Calculated properties

1. amorphous InGaZnO4 (a-InGaZnO4), O atom (neighbours Ga at 1.89 Å (which has 4 O), Zn at 1.98 Å (4 O), Zn at 2.07 Å (4 O), In at 2.24 Å (5 O); 3.23 Å from the defect) at an O vacancy (charge +2; the missing O was bonded to 1 In, 1 Ga and 1 Zn; nearest metals Zn at 2.0 Å, Ga at 2.3 Å, In at 2.5 Å, Ga at 3.1 Å and Ga at 3.3 Å), 1 eV broadening, energy scale calibrated to ZnO's measured peak: LAK with a full core hole on r2SCAN geometries (remark: such values missed their lab check; a learned potential made the glass) O K-edge onset energy (σ = 0.25 Mb) 532.59 eV, spectral centroid Ec of the oxygen K-edge absorption in the range 528 to 548 eV 538.31 eV, position of the 1st of 2 absorption peaks at the O K edge 534.1 eV, energy position of oxygen K-edge XANES peak 2 of 2 542.7 eV
2. Ir(111), with a quarter layer of O in fcc hollows (2×2), surface Ir atom (bonded to 9 Ir, and to 2 C of the adsorbate; 1.1 Å below the adsorbate-free surface's top heavy atom; one of 2 alike) beside intact adsorbed aniline, coverage 0.98 per nm²: PBEsol ΔSCF on r2SCAN+rVV10 geometries (remark: its lab check passed, but had no case like this; a bond of the surface opens) Ir 4f7/2 core-level binding energy (CLBE, Fermi-level reference, aligned to one measured peak) 60.73 eV, Ir 4f7/2 core-level shift with respect to the substrate line -0.08 eV
3. amorphous SiO2 with 4.1 OH per nm², reaction O-H* + MoO2Cl2 → O-MoO2Cl* + HCl at a full inhibitor layer of trimethoxy(propyl)silane (bound by Si(nPr)(OMe)3 + H* → SiC5H13O2* + CH4O; 2.8 per nm²), 1.45 nm² cell, gas at 10 Pa: transition-state theory on rev-vdW-DF2//r2SCAN+rVV10 (remark: not checked against measurements; one patch of a glass that a learned potential made; the slab has a lower form; with estimated vibrations) Arrhenius activation energy of the reaction from the adsorbed state at 400 °C 1.42 eV, log10 of the first-order rate constant for reaction of the adsorbed species, in s⁻¹, at 400 °C 0.7, log10 kr (reverse reaction, kr in s⁻¹) at 400 °C 12.7, log10 of the fraction of impinging molecules that react at 400 °C -14.3
4. amorphous Ga-Zn-O with Ga:Zn = 1:2, H atom (neighbours Zn at 1.73 Å (which has 4 O), Zn at 1.92 Å (4 O); nearest O at 2.49 and 2.51 Å) with the most spin in its sphere at interstitial H (charge 0; as H on metal; nearest metals Zn at 1.7 Å, Zn at 1.9 Å, Zn at 2.9 Å, Zn at 3.0 Å and Ga at 3.1 Å): HSE06 on r2SCAN geometries (remark: a learned potential made the glass; this form is never the stable one in HSE06) ¹H isotropic hyperfine parameter a 812 MHz, ¹H HFCC (smallest-magnitude principal component) 810 MHz, ¹H hyperfine coupling tensor principal component (intermediate in magnitude) 812 MHz, largest-magnitude principal value of the ¹H hyperfine tensor 813 MHz
5. an extra In atom in amorphous SiO2, charge +1, mean over cells: DFT (r2SCAN) (remark: this method missed its lab check; a learned potential made the glass) Em for migration 10 Å away from the lowest-energy site 0.85 eV
6. thermal atomic layer deposition of Ru on Ru(10-15) from RuO4 and Si2H6, with RuO4 dosed first, doses: 10 Pa for 2 s then 100 Pa for 10 s, with 5 s purges: a mean-field microkinetic model on rev-vdW-DF2 (worse than guessing on published processes) (remark: this model missed its lab check; every site acts as a step edge in the model; saturation is unsure, as dense layers rebuild the surface; no growth of Ru, with solid SiO2 favoured; that may be false, as this functional puts deposition too far uphill; the precursor alone deposits more if its residues can form a compound) net number of Ru atoms deposited per unit area per cycle at 400 °C 0.078 atoms/nm²
7. Mo(CO)(NO)* fragmentation step giving Mo(NO)* + CO* on an Mo(111) slab: rev-vdW-DF2 (remark: this method missed its lab check) intrinsic activation energy of the surface step, from the adsorbed reactant 0.57 eV
8. gas-phase dissociative electron attachment e⁻ + HfCl3(Me-amd) → HfCl2(Me-amd)⁻ + Cl, Me-amd: N,N'-dimethylacetamidinato: ωB97M-V//ωB97X-D3(BJ) (remark: not checked against measurements) thermochemical reaction threshold ΔE(0 K) 4.68 eV
9. β-Si3N4 (space group P63/m), point defect C_i, charge +2, Cs symmetry, local vibrational mode: the highest of 2, an asymmetric N-C-N stretch: RPBE at r2SCAN's lattice (remark: the structure may be metastable in r2SCAN) ω_harm 1234 cm-1
10. Rh(111) with adsorbed cyclo-CH(CH3)CH2CH2CH2CH2: optB88-vdW//rev-vdW-DF2 (remark: the same calculation in rev-vdW-DF2 missed its lab check on binding energies) Gibbs adsorption energy within the harmonic approximation at 200 °C and 10 Pa 0.31 eV, Gibbs adsorption energy within the harmonic approximation at 300 °C and 10 Pa 0.56 eV, Gibbs adsorption energy within the harmonic approximation at 400 °C and 10 Pa 0.81 eV
11. amorphous Ga-Zn oxide (Ga:Zn = 1:1), Zn atom (neighbours O at 1.94, 2.01 and 2.35 Å; nearest metal Zn at 2.74 Å; 2.86 Å from the defect) with the most spin in its sphere at an O vacancy holding one H (charge 0; as H on metal; the missing O was bonded to 1 Ga and 3 Zn; nearest metals Ga at 1.9 Å, Zn at 2.4 Å, Zn at 2.6 Å, Ga at 2.8 Å and Zn at 2.9 Å): HSE06 on r2SCAN geometries (remark: not checked against measurements; a learned potential made the glass; the isotropic part lacks core polarization; this form is never the stable one in HSE06) zinc-67 isotropic hyperfine constant 347 MHz, ⁶⁷Zn hyperfine tensor eigenvalue closest to zero 336 MHz, principal ⁶⁷Zn hyperfine coupling constant of intermediate magnitude 339 MHz, largest-magnitude principal value of the ⁶⁷Zn hyperfine tensor 365 MHz
12. cleavage of free RuF3(NH2)⁺ into RuF3 and NH2 with the charge remaining on RuF3: ωB97M-V//ωB97X-D3(BJ) (remark: not checked against measurements; a ground state's spin is unsure) D(0 K) 3.35 eV
13. gas-phase oxidative addition of CH4 to Ru(CO)4 to form RuH(CH3)(CO)4: r2SCAN-D4//ωB97X-D3(BJ) (remark: the same calculation in ωB97M-V missed its lab check on activation energies) singlet TS enthalpy relative to isolated reactants (T = 298 K) 53.6 kJ mol⁻¹
14. an isolated pair of neutral V and Kr atoms, lowest electronic state found, relative to the separate atoms: scalar-relativistic Hartree-Fock (remark: not checked against measurements) interatomic potential energy U(r) at r = 0.6 Å 809.2 eV, interatomic potential energy U(r) at r = 0.7 Å 499.5 eV, interatomic potential energy U(r) at r = 0.8 Å 316.3 eV, interatomic potential energy U(r) at r = 0.9 Å 202.5 eV, interatomic potential energy U(r) at r = 1 Å 132.5 eV, interatomic potential energy U(r) at r = 1.1 Å 88.28 eV
15. NiAl (space group Pm-3m), isolated 1.82 nm thick (110) slab, 9 atomic layers, with 8.6 N atoms/nm² adsorbed in an ordered layer on the top face, 300 K, current along [001]: RPBE on rescaled r2SCAN geometries (remark: not checked against measurements) ballistic conductance per unit width 18.1 G₀/nm, ballistic conductance normalised to cross-sectional area 0.756 ×10¹⁵ S/m², ballistic conductance per unit area relative to bulk 0.783, σ/σ_bulk (same constant τ) 0.580, ballistic conductance relative to the clean film along the same crystal direction 0.779
16. gas-phase ion-pair formation e⁻ + GaH2(OSiMe3) → GaH2⁺ + OSiMe3⁻ + e⁻: ωB97M-V//ωB97X-D3(BJ) (remark: not checked against measurements) thermochemical reaction threshold ΔE(0 K) 8.79 eV
17. amorphous In-Zn oxide (In:Zn = 1:5), O atom (neighbours Zn at 1.97 Å (which has 4 O), Zn at 1.98 Å (5 O), Zn at 2.07 Å (4 O), In at 2.16 Å (5 O); 2.86 Å from the defect) at an O vacancy (charge +2; the missing O was bonded to 2 In and 2 Zn; nearest metals In at 1.8 Å, Zn at 2.2 Å, Zn at 2.5 Å, In at 2.9 Å and Zn at 3.2 Å): r2SCAN ΔSCF (remark: not checked against measurements; a learned potential made the glass; without the cell's charged background, about 0.2 eV higher per unit of positive charge) O 1s BE shift vs. mean O BE of the defect-free film -0.21 eV
18. gas-phase ion-pair dissociation e⁻ + SiCl2(OH) → SiCl(OH)⁺ + Cl⁻ + e⁻: B2GP-PLYP-D3(BJ)//ωB97X-D3(BJ) (remark: not checked against measurements) thermochemical reaction threshold ΔE(0 K) 8.50 eV
19. polar orthorhombic (Pca21) ZrO2 with Sc on 6.25% of the cation sites and compensating vacancies on 1.56% of the O sites, clamped to the polar phase's (001) plane at -3% biaxial strain, in its own lowest orientation, one quasi-random Zr30Sc2O63 cell: r2SCAN+rVV10 mean Sc charge state from Bader partitioning, positive for electron loss 2.11 e, mean Zr charge state from Bader partitioning, positive for electron loss 2.68 e, mean O charge state from Bader partitioning, positive for electron loss -1.34 e
20. layered hexagonal (held flat) AlN with Y on 16.7% of the cation sites, with the dopants filling adjacent basal planes in turn, stress-free, Al40Y8N48 cell: DFT (LDA) (remark: not checked against measurements) lattice constant a 3.432 angstrom, cell parameter c 4.231 angstrom
21. Pd3Pb2As (space group Cmc21), r2SCAN structure, axes c < b < a: DFT-PBEsol vF (Fermi-surface average) 5.87 ×10⁵ m/s
22. SiCl3N(CH3)2 adsorbed on CsCl-type RuSi(110) with Ru/Si termination: RPBE//rev-vdW-DF2 (remark: the same calculation in rev-vdW-DF2 missed its lab check) E_ads (negative if bound) 0.62 eV, ΔE_form against gas-phase CH4, NH3, SiH4, HCl and H2 0.43 eV
23. loss of one Cl atom from adsorbed MoOCl4 to the surface, forming MoOCl3* and Cl*, on Si-terminated Mo5Si3(110): rev-vdW-DF2 (remark: this method puts whole depositions too far uphill; a bond is so stretched that an adsorbate may be little more than its pieces) reaction energy E_rxn, non-interacting separate adsorbates -1.19 eV
24. non-crystalline HfO2 with 6.7 surface OH groups per square nanometer, MoO2Cl2 adsorbed on a full inhibitor layer of aniline (bound by aniline + OH* → C6H6N* + H2O; 4.2 per nm²), less one molecule per cell,, 1.19 nm² cell, gas at 10 Pa: transition-state theory on optB88-vdW//r2SCAN+rVV10 (remark: not checked against measurements; one patch of a glass that a learned potential made; the adsorbed precursor has a lower state, perhaps behind a barrier; with estimated vibrations) log₁₀ of the equilibrium fractional surface coverage of the undissociated molecule at 400 °C, reactions excluded -5.7